1. Sr2HfZrO6 (I4/m): MACE-MPA-0+D3(BJ) (machine-learned potential) energy of mixing from SrHfO3 and SrZrO3 in the I4/mcm structure 0.948 meV/atom